{"formula": "2D NbOCl2 (monolayer, NbOI2 prototype)", "case": "at +4% biaxial strain, uniform polarization reversal at fixed lattice", "xc": "r2SCAN+rVV10", "remark": "not checked against measurements", "switching barrier [meV per 8-atom cell]": 176.40}